Calculated properties

Calculations on one Ne atom in a-MgAl₂O₄ (lowest-energy interstitial site of one cell, centre 2.33 Å from the nearest pristine host atom, shortest contact with the host Ne···O 2.49 Å, static configuration) with r²SCAN+rVV10 (remark: a learned potential made the glass) yield a Bader charge on Ne of -0.06 e, a maximum atomic displacement of the glass of 0.19 Å and a glass strain energy of 0.09 eV.